First-principles data

We ran rev-vdW-DF2 on TaSeS in Cm and found that its density of states within about 0.4 eV of the Fermi level is 0.493 states/eV per atom.
When a neutral Te vacancy (site 3 of 3) in Hg3Zn2Se2Te3 in Cm (30-atom cell) is calculated with DFT-LDA, the calculated widest gap near the Fermi level is 0.487 eV and the calculated gap between filled and empty levels is 0.487 eV.
When As substituting for Au in beta-AuTi3 in No. 223 (1 out of 8) is calculated with MACE-MPA-0 (machine-learned potential), the substitution energy is -0.89 eV.
We ran r2SCAN+D3(BJ) on Ga4AlZn3 in No. 166 (remark: doubtful: it includes the strain energy of another functional's geometry) and found that its formation energy is 0.09 eV per atom.
We ran r2SCAN+SOC on a neutral Y monovacancy (next to 3 As and 3 S) in Y6As2PS3 in No. 2 (36-atom simulation cell, with respect to the elemental phases) (remark: doubtful: it includes the strain energy of another functional's geometry) and found that its formation energy is 2.73 eV.
We ran DFT (PBEsol) on S substituting for Te in Sc2SbTe in P4/mmm (1 in 8) and found that its substitution energy is -1.43 eV.
We ran PBEsol+D3 on As substituting for Te (next to 1 Au and 2 Sb) in AuBaSbTe3 in No. 11 (1 out of 12) (remark: doubtful: it includes the strain energy of another functional's geometry) and found that its substitution energy is 0.96 eV.
We ran PBEsol+DMFT on a neutral W monovacancy in Mn2WSi in No. 123 (periodic cell with 32 atoms) and found that its largest lasting moment of a d shell in the paramagnet is 0.707 μB and its largest instantaneous moment of a d shell is 2.030 μB.
When a (100) thin film of InPtRhHf (t ≈ 8 Å, outermost In atoms replaced with Tl) is calculated with DFT (PBEsol), the mean distance to the nearest neighbour is 2.743 Å, the height between the outermost atoms is 7.189 Å and the distance from a replaced site to the nearest atom of the rest of the film is 2.935 Å.
We ran WC on the (110) surface of AlIrTiMg in No. 216 (17.5-Å-thick slab) (remark: doubtful: it includes the strain energy of another functional's geometry) and found that its surface energy is 1.92 J/m².
When BeP2 in No. 15 is calculated with HISS, the calculated band gap is 1.91 eV.
We ran r2SCAN meta-GGA on P substituting for Te in ordered YTe0.5S0.5 in No. 160 (1 out of 13) and found that its lattice constant a is 4.024 Å, its lattice constant c is 21.24 Å, its mean distance from the doped site to its 6 nearest neighbours is 2.944 Å and its change in volume per atom is -0.736 %.
When PdNi4Co in No. 123 is calculated with DFT (PBEsol), the volume is 11.2 Å³ per atom.
We ran HSE06 hybrid DFT on the (100) surface of NiCoFeMn in No. 119 (3.5-Å-thick slab) (remark: doubtful: it includes the strain energy of another functional's geometry) and found that its surface energy is 0.96 J/m².
When a 2D slab of ReWO6 in No. 38 (N = 2 layers) is calculated with rev-vdW-DF2, the cleavage energy is 0.38 J/m².
When Re substituting for Si in HfCo2Si2 in No. 139 (1 out of 10) is calculated with SCAN (remark: doubtful: it includes the strain energy of another functional's geometry), the substitution energy is 3.26 eV.
We ran DD-r2SCANH on neutral Li on the W site in WLiFrO4 in No. 82 (periodic cell with 28 atoms) (remark: doubtful: the cell's symmetry or starting geometry may have kept it from a lower structure) and found that its calculated widest gap near the Fermi level is 2.520 eV, its calculated gap between filled and empty levels is 2.148 eV, its net spin moment of the cell is 5 μB and its largest spin moment on one atom is 1.033 μB.
When the (11-20) surface of IrKSe2 in No. 166 (5.8-Å-thick slab) is calculated with r2SCAN+SOC, the work function is 3.47 eV.
We ran r2SCAN meta-GGA on Si2N2O in Cmc21 and found that its onset of strong absorption (10 per μm) is 7.301 eV, its reflectance at 589 nm is 8.178 %, its refractive index at 589 nm is 1.801, its extinction coefficient at 589 nm is 0.000, its refractive index at 193 nm is 2.135 and its extinction coefficient at 193 nm is 0.006. Experimentally, it has a refractive index of 1.855 (sinoite, at 589 nm, middle principal value).
We ran DFT (PBEsol) on W substituting for Bi in Sc2BiS in R-3m (1 in 7) and found that its density of states within about 0.4 eV of the Fermi level is 0.622 states/eV per atom.
We ran HSE06@PBE on the (110) surface of Rb2SiF6 in No. 225 (8.9-Å-thick slab) and found that its ionization potential is 9.86 eV.
When a sheet of HgPH3 in P21/m (1 layer) is calculated with HISS+SOC, the calculated smallest direct gap is 3.199 eV.
When In4CuNi in No. 123 is calculated with r2SCAN meta-GGA, the volume is 20.1 Å³ per atom.
When neutral Mg on the Bi site in BiMg2N in No. 166 (28-atom simulation cell, with respect to the elemental phases) is calculated with SevenNet-0 (machine-learned potential), the formation energy is -0.56 eV.
We ran DFT (PBEsol) on Ti2Si5C7 in No. 160 and found that its formation energy is -0.16 eV per atom.
We ran PET-OMAD-S (machine-learned potential) on the (100) surface of ZnPtIrZr in No. 119 (10.2-Å-thick slab) and found that its surface energy is 2.08 J/m².
We ran optPBE-vdW on the (100) surface of CoCeGe3 in No. 107 (4.3-Å-thick slab) (remark: doubtful: it includes the strain energy of another functional's geometry) and found that its surface energy is 1.04 J/m².
We ran r2SCAN meta-GGA on a (100) thin film of Pd2SrP4 (roughly 10 angstroms thick, using the ordered phase's crystallographic axes) and found that its density of states within about 0.2 eV of the Fermi level is 0.157 states/eV per atom.
When neutral Ti on the Al site (next to 5 Al, 8 Co and 1 Ti) in Al4Co5Ti in No. 123 (40-atom simulation cell, with respect to the elemental phases) is calculated with PET-OMat-S (machine-learned potential), the formation energy is 0.26 eV.
When the (10-10) surface of TaN in P-62m (12.0 Å film) is calculated with r2SCAN meta-GGA, the work function is 4.58 eV. Measurements on TaN (phase not stated) find a work function of 4.3 eV (film, approximate, gate metal).
When Sr3SiN3 in R-3 is calculated with MACE-MPA-0 (machine-learned potential), the bulk modulus is 58 GPa.
When GaIn5NP4As in No. 146 is calculated with PET-OMAD-S (machine-learned potential), the formation energy is -0.17 eV per atom.